La10GaSi5 in C2 by r²SCAN -> 5d orbital population per La atom (occupied states) 2.2, occupied La 5d band center relative to the Fermi level -1.61 eV, 4f orbital population per La atom (occupied states) 0.1, occupied La 4f band center relative to the Fermi level -1.25 eV, 4s orbital population per Ga atom (occupied states) 1.1, occupied Ga 4s band center relative to the Fermi level -5.89 eV
BaGa12O19 in P63mc by r²SCAN -> G 87.1 GPa, Young's modulus 226 GPa, Poisson's ratio σ 0.30, volumetric mass density 6.31 g cm⁻³, bulk modulus (K) 182 GPa, elastic anisotropy index Aᵁ 0.21
La₄SbAs₃ in Pmmm by r2SCAN+rVV10 -> ωp 0.52 eV, Fermi-surface rms average of vF 3.01 ×10⁵ m/s, interconnect figure of merit ρλ 607 ×10⁻¹⁶ Ω m², smallest intraband plasma frequency 0.49 eV, max. plasma freq. 0.56 eV, resistivity scaling figure of merit ρλ for the best axis 549 ×10⁻¹⁶ Ω m²
SnCrTlBr₆ in P312 by r2SCAN+U+rVV10 -> first-neighbor distance r(Cr–Br) 2.53 angstrom, first-neighbor distance r(Sn–Br) 2.96 angstrom, first-neighbor distance r(Tl–Br) 3.24 angstrom
Ga₂ZnSc₃ in P4/mmm by r²SCAN -> elastic modulus c11 116 GPa, elastic modulus c12 66.9 GPa, elastic modulus c13 70.5 GPa, elastic modulus c33 112 GPa, elastic modulus c44 79.1 GPa, elastic modulus c66 78.9 GPa
NpLaF₆ in Amm2 by r2SCAN+U -> 5d orbital population per La atom (occupied states) 0.9, centroid of the occupied La 5d PDOS (E_VBM = 0) -6.69 eV, 4f orbital population per La atom (occupied states) 0.2, centroid of the occupied La 4f PDOS (E_VBM = 0) -5.86 eV, 6d orbital population per Np atom (occupied states) 0.9, centroid of the occupied Np 6d PDOS (E_VBM = 0) -6.69 eV
SrEuO₂H₂Br₂ in Cm by r²SCAN -> convex hull distance ΔE_hull 9 meV atom⁻¹, cohesion energy 4.28 eV atom⁻¹, volumetric mass density 4.68 g cm⁻³
C3H10Br3NSn in P21 by r2SCAN+rVV10 shifted to the HSE06 gap -> refractive index (589 nm, 22° from c) 1.97, refractive index along the b axis at 589 nm 1.99, refractive index at 589 nm for light polarized at 16° to a 2.04
Ir₄NbCa₂Ge₃ in P4̄m2 by r²SCAN -> mean Bader charge on calcium atoms 1.43 e, mean Bader charge on niobium atoms 1.30 e, mean Bader charge on iridium atoms -1.19 e, mean Bader charge on germanium atoms 0.20 e
HfTcFeSb in F-43m by r²SCAN -> calculated minimum direct energy gap 0.63 eV, calculated Eg (with SOC) 0.60 eV
Nb7Rh in R-3m by r²SCAN -> principal component of the electric field gradient at the rhodium site 1.34 ×10²¹ V/m², electric field gradient asymmetry η at the rhodium nucleus 0.00
Rh₂TaTi₃ in P4/mmm by r²SCAN -> formation enthalpy -0.58 eV atom⁻¹
Ba₂Cm(BO₃)₂Cl in P2₁/m by r²SCAN -> convex hull distance ΔE_hull 0.0 meV atom⁻¹, cohesion energy 6.33 eV atom⁻¹, volumetric mass density 5.60 g cm⁻³, M_tot 0.00 μB per formula unit, formation energy per atom including spin-orbit coupling -3.103 eV atom⁻¹
C2F4 in P21/c by r2SCAN+rVV10 -> electron effective mass along b 0.96 m₀, effective mass of electrons at an angle of 26° to the normal of the (100) plane 2.0 m₀, electron mass 26° off the c-axis 2.6 m₀
Ag₅Ni₂Y₄ in P2/m by r²SCAN -> resistivity–mean free path product along the worst axis 23.2 ×10⁻¹⁶ Ω m²
WSnFeO₆ in C2/c by r2SCAN+U -> V/N 11.3 Å3/atom
C₁₁H₁₄OS in P1̄ by r2SCAN+rVV10 -> V/N 9.1 Å3/atom
Li2CuBr3 in Imm2 by r²SCAN -> convex hull distance ΔE_hull 23 meV atom⁻¹, cohesion energy 3.11 eV atom⁻¹, volumetric mass density 3.64 g cm⁻³
Ca2MnGeO6 in P21/c by r2SCAN+U -> 2p orbital population per O atom (occupied states) 5.1, centroid of the occupied O 2p PDOS (E_VBM = 0) -2.14 eV
Mo₇Sc₆ in R3̄m by r²SCAN -> resistivity–mean free path product along the worst axis 25.4 ×10⁻¹⁶ Ω m²
Mg2Rh4Ga3 in C2/m by r²SCAN -> calculated band-gap energy 0.00 eV
KHPo in Pm by r2SCAN+rVV10 -> real part of the relative permittivity at 633 nm 1.1, absorptive part ε2 of the complex permittivity for 633 nm light 0.20
Mo₃V₄Nb₂ in C2/m by r²SCAN -> d ln M/d ln V 13.7, bulk modulus (K) 194 GPa
C₄H₅O₂N₃ in P2₁ by r2SCAN+rVV10 shifted to the HSE06 gap -> refractive index at 589 nm for light polarized at 28° to a 1.69, refractive index along the b axis at 589 nm 1.76, refractive index (589 nm, 27° from c) 1.94
PtCa₃Ba in Pmn2₁ by r2SCAN+rVV10 -> unscreened Drude plasma energy 1.78 eV, minimum unscreened plasma energy over polarizations 1.56 eV, lowest plasmon frequency 6.87 eV, plasmonic figure of merit −ε′/ε″ at 633 nm 0.94, solar energy absorption of an opaque layer 39 %, light transmittance τv of a 10 nm layer 51 %
FePuC₂ in P4/nmm by r²SCAN -> 2p orbital population per C atom (occupied states) 3.1, occupied C 2p band center relative to the Fermi level -4.63 eV
BiY₄N₃ in P6₃/mmc by r²SCAN -> density of states at the Fermi energy 0.28 per eV per atom
Ba2Zn4GaSi3 in P-4m2 by r²SCAN -> ωp 3.68 eV, Fermi-surface rms average of vF 6.56 ×10⁵ m/s, interconnect figure of merit ρλ 27.4 ×10⁻¹⁶ Ω m², smallest intraband plasma frequency 1.51 eV, max. plasma freq. 4.38 eV, resistivity scaling figure of merit ρλ for the best axis 20.3 ×10⁻¹⁶ Ω m²
CaZrIr2Al in I-4m2 by r²SCAN -> elastic modulus c11 151 GPa, elastic modulus c12 107 GPa, elastic modulus c13 107 GPa, elastic modulus c33 216 GPa, elastic modulus c44 26.5 GPa, elastic modulus c66 66.5 GPa
MnCu₄Te₄ in I4̄2m by r²SCAN -> d ln M/d ln V 0.56, bulk modulus (K) 56.0 GPa
AgLaSi in Immm by r²SCAN -> interband ε2 at 0.5 eV 43, interband ε2 at 0.75 eV 30, interband ε2 at 1 eV 24, interband ε2 at 1.25 eV 25, interband ε2 at 1.5 eV 21, interband ε2 at 2 eV 15
In₄CuCa₅ in P4/mmm by r²SCAN -> Ca 3d contribution to N(EF) in states per eV per Ca atom 0.39, Cu 3d contribution to N(EF) in states per eV per Cu atom 0.056, In 5s contribution to N(EF) in states per eV per In atom 0.046, In 5p contribution to N(EF) in states per eV per In atom 0.49